Simulation summary

CsKSnCl6 (F-43m, cubic)
functional: PET-MAD-S 1.6 (machine-learned potential)
VRH shear modulus G: 6.95 GPa
VRH Young's modulus: 17.64 GPa
ω_max(Γ) of the simulation cell: 299.1 cm^-1
ν_VRH: 0.269
v_L (polycrystal): 2.661 km s⁻¹
polycrystalline shear wave velocity: 1.496 km s⁻¹

In4AsPO10 (P1, triclinic)
functional: DFT-PBE
polycrystalline shear wave velocity: 2.695 km s⁻¹
Debye characteristic temperature from elastic data: 375.0 K

RuIrGaAl (P4mm), (110) surface, 8.5 Å film
functional: MS2
electronic density of states near the Fermi level (within about 0.2 eV): 0.662 states/eV per atom

RhCo (P63/mmc), (10-10) surface, 9.1 Å film
functional: DFT-PBEsol
WF: 4.95 eV

Sc2Ta2Al3GaSi4 (C2, monoclinic)
functional: PET-OMAD-S (machine-learned potential)
VRH shear modulus G: 36.57 GPa
VRH Young's modulus: 99.73 GPa
ω_max(Γ) of the simulation cell: 366.1 cm^-1
formation energy referenced to the C2 phases of ScTaGa2Si2 and ScTaAl2Si2: 2.274 meV atom⁻¹

zinc-blende tantalum carbide
functional: DFT-PBE
electronic density of states near the Fermi level (within about 0.4 eV): 0.376 states/eV per atom

SnGeO4 (Cmmm, orthorhombic), (100) slab, 9.7 Å film
functional: PBE+D3(BJ)
CBM depth below vacuum: 7.03 eV

fluorite-type nickel disilicide
functional: DFT-PBEsol
electronic density of states near the Fermi level (within about 0.4 eV): 0.292 states/eV per atom

MoRu3Si4 (P-6m2)
functional: PET-OMat-S (machine-learned potential)
bulk modulus: 204 GPa

cubic strontium titanate, V(Ti)^0, 40-atom cell
functional: optB88-vdW
remark: doubtful: the moment doesn't fit the electron count, so bands are partly filled on this k-mesh
computed largest eigenvalue gap in the neighborhood of the Fermi level: 1.654 eV
computed E_gap (HOMO-LUMO): 0.000 eV
measured: undoped SrTiO3 (perovskite, Pm-3m): band gap 3.1 eV (indirect)

1T-hafnium disulfide (P-3m1, trigonal), nanosheet, 4 layers
functional: SCAN
E_vac − E_VBM: 6.60 eV

Sc2InAl2N5 (C2/m)
functional: DFT-PBE
a-axis lattice constant: 10.40 Å
unit cell dimension b: 3.098 Å
length of lattice vector c: 7.576 Å
calculated density: 5.125 g/cm3
average nearest-neighbor distance: 2.135 Å
conventional unit cell angle β: 119.2 degrees

Ga4AlP5 (R3m, rhombohedral)
functional: DFT (LDA)
hole conductivity effective mass (directional harmonic mean): 0.232 m_0
VRH shear modulus G: 53.84 GPa
VRH Young's modulus: 134.7 GPa
elastic constant C11: 171.7 GPa
elastic constant C12: 54.58 GPa

Al2CS (R3m, rhombohedral), (11-20) slab, 3.4 Å film
functional: DFT (LDA)
electronic density of states near the Fermi level (within about 0.2 eV): 0.518 states/eV per atom

rutile titanium dioxide, (001) slab, 7.4 Å film
functional: hybrid DFT (HSE06)
computed E_g: 3.13 eV
measured: bulk TiO2 (rutile, P42/mnm): band gap 3.0 eV (bulk)

TiGeO4 (Cmmm, orthorhombic)
functional: DFT (r2SCAN)
computed largest eigenvalue gap in the neighborhood of the Fermi level: 1.695 eV
computed E_gap (HOMO-LUMO): 1.695 eV

AlB2-type manganese diboride
functional: DFT-PBE
electronic density of states near the Fermi level (within about 0.4 eV): 0.252 states/eV per atom
largest local spin magnetic moment μ_spin: 2.346 μ_B
measured: ordered moment 2.6 μB (for Mn, 77 K)

MgY2Te4 (P-6m2, hexagonal), Y(Mg)^0, 28-atom cell
functional: DFT-PBE
mean outward relaxation of the nearest neighbours around the defect: 0.101 Å
maximum host-atom displacement Δr_max: 0.218 Å

MgZnGeSiN4 (P1, triclinic)
functional: DFT-PBE
mean atomic volume: 11.3 Å³/atom

TaNbWCo9 (R3m)
functional: RPBE
remark: doubtful: it includes the strain energy of another functional's geometry
formation energy referenced to the R3m phases of Ta2WCo9 and Nb2WCo9: 0.091 meV atom⁻¹

rock-salt lead sulfide, V(S)^0, 32-atom cell
functional: DFT-PBEsol
mean outward relaxation of the nearest neighbours around the defect: -0.066 Å
maximum host-atom displacement Δr_max: 0.066 Å

WMoSSe3 (Cm, monoclinic), nanosheet, 1 layer
functional: r2SCAN+D3(BJ)
remark: doubtful
CBM depth below vacuum: 3.78 eV

molybdenum ditelluride, nanosheet
functional: hybrid DFT (HSE06)
CBM depth below vacuum: 3.50 eV

GaSe, sheet
functional: revPBE+D3(BJ)
CBM depth below vacuum: 3.62 eV